Computed values

amorphous InGaZnO4 of low density (5.53 g/cm³), O atom (bonded to 1 In and 2 Ga at 1.85 to 2.13 Å), defect-free, quenched sample 5; DFT (r2SCAN) (remark: such values missed their lab check; a learned potential made the glass); ¹⁷O quadrupolar coupling constant C_Q: 3.50 MHz; asymmetry parameter η of the electric field gradient tensor: 0.36
bare (010) surface of NiSi (space group Pnma, b < a and b < c), surface Si atom (bonded to 4 Ni and Si, and to N of the adsorbate; level with the adsorbate-free surface's top heavy atom; one of 2 alike) beside intact adsorbed benzotriazole, at a coverage of 0.89/nm²; RPBE ΔSCF on r2SCAN+rVV10 geometries (remark: its lab check passed, but had no case like this; the thin slab distorts; the surface is metastable, as it has a lower form); Si 2p3/2 XPS peak position on a Fermi-referenced binding-energy scale calibrated with one measured line: 99.70 eV; Si 2p3/2 CLS relative to the substrate component: 0.02 eV
alpha-Al2O3 (space group R-3c), Ga on Al's site, charge -2, Ga relaxed off the site, no free-carrier scattering, 1e20 defects/cm³, 300 K, relaxation-time approximation; PBEsol (partly with r2SCAN force constants) + T-matrix and Boltzmann transport (remark: the same calculation in r2SCAN missed its lab check on dopants that give free carriers; the defect's scattering is probably a little low; may not be converged in the phonon mesh); vibrational frequency below which modes carry 50% of the phonon heat flux: 4.2 THz; MFP below which phonons contribute 50% of the lattice thermal conductivity: 38 nm
reaction Ru(CO)2(PH3)(g) + e⁻ → Ru(CO)(PH3)(g) + CO⁺(g) + 2e⁻; ωB97M-V//ωB97X-D3(BJ) (remark: not checked against measurements; a ground state's spin is unsure); reaction threshold energy from thermochemistry at 0 K: 15.86 eV